Calculated properties

- rhombohedral RbBaAuC4 in R3m: DD-r2SCANH with spin-orbit coupling calculated bandgap 5.00 eV
- rhombohedral CsBiTe2 in R-3m: r2SCAN+rVV10 calculated bandgap 1.36 eV
- triclinic Li2Zn(CO3)2 in P-1: HSE06 calculated bandgap 6.25 eV
- trigonal LiH6AsO6 in P31c: PBEsol calculated bandgap 4.34 eV
- monoclinic FeCl4 (iron tetrachloride) in P2/m: r2SCAN+rVV10 calculated bandgap 0.20 eV
- tetragonal K8Na2S5 in I4/m: HSE06 calculated bandgap 3.32 eV
- cubic CsMgF3 (cesium magnesium fluoride) in Pm-3m: r2SCAN+rVV10 calculated bandgap 8.04 eV
- cubic PtBiSb in P2_13: r2SCAN+rVV10 calculated bandgap 0.00 eV
- orthorhombic KCaBr3 (potassium calcium bromide) in Cmcm: HSE06 calculated bandgap 5.79 eV
- trigonal Ga2ZrS4 in P3m1: HSE06 calculated bandgap 1.13 eV
- orthorhombic EuNiO3 in Pnma: PBE calculated bandgap 0.00 eV
- hexagonal Sr2Zn2O(BO3)2 in P-6: HSE06 calculated bandgap 4.33 eV
- CsBF4 in I41/amd: HSE06 calculated bandgap 10.38 eV
- monoclinic RbBaNiO3 in P2_1/m: HSE06 calculated bandgap 3.24 eV
- Ca2SiB2O7 in P21: HSE06 calculated bandgap 7.35 eV
- triclinic LiY2TeBr5 in P1: HSE06 calculated bandgap 2.88 eV